First-principles data

Compound & Space group & System & Method & Remark & Result \\
\hline
reaction of Ta(CH$_{3}$)$_{3}$Cl$_{2}$ with SiH$_{4}$ to form Ta(SiH$_{3}$)(CH$_{3}$)$_{2}$Cl$_{2}$ and CH$_{4}$ in the gas phase & - & - & ωB97M-V//ωB97X-D3(BJ) & not checked against measurements & enthalpy barrier at 298 K with respect to the free reactants on the singlet potential energy surface 122.1 kJ mol⁻¹ \\
unsupported (010) nanosheet of 5 cation layers taken from the θ polymorph of Al$_{2}$O$_{3}$ (C2/m) & - & indexed on a 11.8 × 2.9 × 5.6 Å cell, bare & r2SCAN+rVV10 & not checked against measurements; it may have no barrier to the lower form; only metastable & mean M–(μ_2-O) bond distance on the face with the lower vacuum energy level 1.71 Å; average QTAIM atomic charge of O coordinated to 2 cations at the surface with the lower vacuum level -1.62 e; mean M–(μ_3-O) bond distance on the face with the lower vacuum energy level 1.84 Å; average QTAIM atomic charge of O coordinated to 3 cations at the surface with the lower vacuum level -1.66 e; mean M–(μ_4-O) bond distance on the face with the lower vacuum energy level 1.91 Å; average QTAIM atomic charge of O coordinated to 4 cations at the surface with the lower vacuum level -1.69 e \\
rock salt-type Ga$_{0.75}$Sc$_{0.25}$N:La (8.33% of cations) & - & stress-free, one quasi-random Ga32Sc12La4N48 cell & r2SCAN+rVV10 & - & V/N$_{cation}$ 22.34 Å³ \\
YCu$_{2}$Si$_{2}$ (yttrium copper silicide) & I4/mmm, no. 139 & r2SCAN structure & r2SCAN+SOC + Boltzmann transport with a constant relaxation time & the same calculation in r2SCAN missed its lab check on Hall coefficients for a constant mean free path & ordinary R$_{H}$ (B ∥ a, B → 0, 295 K) 1.84 ×10⁻¹⁰ m³/C; R$_{H}$ (ordinary, B → 0, B ∥ c, T = 295 K, negative if electron-like) 0.898 ×10⁻¹⁰ m³/C; 295 K ordinary Hall coeff. (low field, avg. over directions, − for electrons, + for holes) 1.52 ×10⁻¹⁰ m³/C \\
clean (001) surface of C54-TiSi$_{2}$ & - & reaction Hf(NMe2)4 → C8H23HfN4* + H* (by C-H scission; Hf(NMe2)4 = tetrakis(dimethylamido)hafnium) at a full inhibitor layer of butanal (bound by butanal → C4H7O* + H*; 3.8 per nm²), 1.57 nm² cell & r2SCAN+rVV10 & not checked against measurements; an unconfirmed saddle; the inhibitors move aside, over an unknown barrier; the slab has a lower form & apparent barrier (transition state vs. separated reactants) 0.08 eV; activation energy E$_{a}$ referenced to the adsorbed state 1.07 eV; E$_{TS}$(inhibited) − E$_{TS}$(uninhibited), each at its best site 2.54 eV \\
α-cristobalite SiO2(101) with 4.9 single silanols per nm² & - & band of the O-H stretch of hydrogen-bonded OH bonded to Hf and Si (one mode per cell) at the reacting site after the step O-H* + HfBr4 → O-HfBr3* + HBr, 1.6 nm² cell & rev-vdW-DF2 & the product may have lower forms & average length of the stretching bonds 0.991 Å \\
thermal ALD of RuAl on Al-terminated RuAl(100) from Ru(EtCp)2, then AlH(CH3)2 & - & doses: 10 Pa for 2 s then 100 Pa for 10 s, with 5 s purges & a mean-field microkinetic model on r2SCAN+rVV10//rev-vdW-DF2 (worse than guessing on published processes) & this model missed its lab check; depends on steps whose barriers are unknown; the model has no sink for the precursor's carbon, so any that stays limits growth; the cycles deposit an excess of the co-reactant's metal, with solid Al4C3 favoured; the co-reactant alone keeps depositing its own metal & net Al atom uptake per ALD cycle at 300 °C 2.7 atoms/nm²; net Ru atom uptake per ALD cycle at 300 °C 0.00 atoms/nm² \\
disilicon dinitride oxide & Cmc2$_{1}$, no. 36 & nearest-neighbor H$_{i}$–V$_{O}$ pair, in its lowest form at each charge & DFT (r2SCAN) & not checked against measurements & lowest of the three principal elastic dipole components, charge -1, Fermi level pinned to the VBM (positive = lattice dilation) -10.5 eV; second-largest principal value of the elastic dipole tensor P$_{ij}$ at q = -1 with the Fermi level at the valence band edge (positive sign for expansion) -1.1 eV; largest principal value of the elastic dipole tensor in charge state -1 with the Fermi level at the VBM (positive for lattice expansion) 2.1 eV \\